* α-cristobalite SiO2(101) with 4.9 single silanols per nm², reaction O-SbBr2* + H2O → O-SbBr(OH)* + HBr (co-reactant's ligand exchange; following O-H* + SbBr3 → O-SbBr2* + HBr; the grafted Sb is bonded to one O of the surface), 1.63 nm² cell: transition-state theory on RPBE//r2SCAN+rVV10 (remark: r2SCAN+rVV10 missed its lab check on barriers; a barrierless path may exist; a lower path may exist) log10 of the rate of crossing the barrier in s⁻¹ (from the gas at 1 Torr, per free site, 100 °C) -6.2, log10 of the rate of crossing the barrier in s⁻¹ (from the gas at 1 Torr, per free site, 200 °C) -4.7, log10 of the rate of crossing the barrier in s⁻¹ (from the gas at 1 Torr, per free site, 300 °C) -3.7, log10 of the rate of crossing the barrier in s⁻¹ (from the gas at 1 Torr, per free site, 400 °C) -3.0, log10 of the rate constant of crossing the barrier in s⁻¹ (from the adsorbed state, 100 °C) 2.8
* elementary step CH3CH2OH* → CH2CH2OH* + H* on CH2CHCHCH2-covered Mo(110) with 1.8 preadsorbed CH2CHCHCH2 per nm², simulation cell of 1.12 nm² in the surface plane: RPBE//rev-vdW-DF2 (remark: the layer has a lower arrangement that the search missed) activation barrier from the adsorbed reactant 1.04 eV, reverse activation barrier from the separately adsorbed products 1.09 eV, energy of the transition state less that on the clean surface, both relative to the gas 0.30 eV
* Si3N4 on the polar faces of GaN, Si atom (bonded to 4 N at 1.68 to 1.96 Å; 2.4 Å from the defect's centre; 4.9 Å into the amorphous Si3N4 from the interface at the Ga face (0001) of GaN) at an N vacancy (charge +3; 3.7 Å into the amorphous Si3N4 from the interface at the Ga face (0001) of GaN) in a stack: HSE06 ΔSCF (remark: atoms' shifts narrowly missed their lab check; one small model of the interface; includes a wider rearrangement of the stack; a bond of the stack has broken; a lower structure may be missing; the frozen core made Si's shifts 12% too large in test molecules) core-level Si 2p binding-energy shift (relative to the mean line inside the amorphous Si3N4 without the defect) 1.15 eV
* hydroxyl-covered monoclinic HfO2(-111) with OH densities of 2.3 nm⁻² (terminal) and 2.3 nm⁻² (bridging), S atom (in COS; bonded to C, and to Hf of the surface) of reacted COS (turned into CHO2S (with OH from the slab, on Hf)), θ = 0.76 nm⁻²: HSE06 ΔSCF on r2SCAN+rVV10 geometries (remark: its lab check passed, but had no case like this; other products may be lower) core-level S 2p3/2 binding energy (from the vacuum level of the adsorbate-free surface, calibrated to one measured line) 167.44 eV
* solid-state Cr(C5H5)(CO)3H, molecular crystal, space group P21/c, Z = 4 in the primitive cell: rev-vdW-DF2 density 1.704 g/cm³, lattice constant along the unique axis 7.118 Å, lowest optical phonon wavenumber at Γ 24 cm-1
* reaction Ru(CH2CHCHCH2)(PhEt)* → Ru(CH2CHCHCH)(PhEt)* + H* on Ru(10-15) precovered with 1.2 PhEt per nm², 1.69 nm² cell, PhEt: ethylbenzene: r2SCAN+rVV10//rev-vdW-DF2 (remark: the same calculation in rev-vdW-DF2 missed its lab check on clean surfaces' barriers; an adsorbate's ring lies on the surface, and has nearly left its metal) activation barrier from the adsorbed reactant 0.41 eV
* β-gallium oxide, Ca_Ga-Ga_i associate, charge +2, on the Ga site with 4 O at 1.84 to 1.87 Å and the Ga site with 6 O at 1.94 to 2.07 Å, atom: Ga with 4 O at 1.77 to 1.89 Å, part of the defect: HSE06 ΔSCF on r2SCAN geometries (remark: such values missed their lab check, which had only other elements) core-level Ga 2p binding-energy shift (relative to the mean over Ga's sites in the perfect crystal) 1.26 eV
* amorphous In-Ga-O with In:Ga = 1:5, O atom (neighbours Ga at 1.83 Å (which has 4 O), Ga at 1.92 Å (3 O), In at 2.14 Å (6 O); 3.02 Å from the defect) at an O vacancy holding one H (charge -1; as H on metal; the missing O was bonded to 1 In and 2 Ga; nearest metals Ga at 1.3 Å, Ga at 1.8 Å, In at 2.4 Å, Ga at 3.1 Å and Ga at 3.6 Å): HSE06 ΔSCF on r2SCAN geometries (remark: not checked against measurements; a learned potential made the glass; the structure isn't a minimum in HSE06; it may ionize in a larger cell; metals trap two of the electrons, and in HSE06 such forms are almost never as stable as charge +1; without the cell's charged background, about 0.2 eV higher per unit of positive charge) core-level O 1s binding-energy shift (relative to its element's mean in the defect-free film) -1.10 eV
* Ti diffusion along the coincidence interface of Ru(0001) with Si-terminated 3C-SiC(111), coincidence-site match of 4:3 surface cells, θ = 30°, SiC strain 1.4%, 1.4%: PBEsol (remark: the same calculation in r2SCAN missed its lab check; an idealized interface) segregation energy from its most stable site in bulk Ru (negative if bound) -0.95 eV
* gas-phase ion-pair formation e⁻ + La(NH2)(OiPr)2 → La(OiPr)2⁺ + NH2⁻ + e⁻: ωB97M-V//ωB97X-D3(BJ) (remark: not checked against measurements) thermochemical threshold energy at 0 K 7.89 eV
* adsorbed HfHCl2 on Hf/N-terminated HfN(100): RPBE//rev-vdW-DF2 (remark: the same calculation in rev-vdW-DF2 missed its lab check) formation energy (against Hf(s), HCl(g) and H2(g)) -3.94 eV
* hydroxylated (0001) surface of hexagonal La2O3 with 10.0 OH groups per nm², Ti atom (in Cl3Ti; bonded to 3 Cl, and to 3 O of the surface) of the adsorbed product of the step O-H* + TiCl4 → O-TiCl3* + HCl, θ = 0.83 nm⁻²: PBEsol ΔSCF on r2SCAN+rVV10 geometries (remark: not checked against measurements; one of several forms of this termination; the surface is metastable, as it has a lower form; the product may have lower forms; a little less sure, as it converged slowly; less sure for a transition metal in a compound) core-level Ti 2p3/2 binding-energy shift (relative to Ti bonded to 4 Cl in gaseous TiCl4) -3.74 eV